Computed values

- α-Al2O3 in R-3c, Au on Al's site, charge -1, spin 1/2, about C1 symmetry, nucleus: Al with 6 O at 1.84 to 2.01 Å, 2.86 Å from the atom with the most spin: r2SCAN on HSE06 geometries ²⁷Al C_Q 1.72 MHz, local spin population from Voronoi analysis -0.002 electrons
- wurtzite AlN, vanadium-on-Al substitution, charge -1, spin 3/2, about C1 symmetry, nucleus: Al with 4 N at 1.83 to 1.91 Å, 3.12 Å from the atom with the most spin: HSE06 ²⁷Al C_Q -4.95 MHz, asymmetry parameter η 0.36, local spin population from Voronoi analysis 0.016 electrons, local s-channel spin population (PAW-sphere projection) 0.003 electrons, net p-electron spin within the atom's projector augmented-wave sphere 0.003 electrons, d-orbital spin population in the atom's PAW sphere 0.002 electrons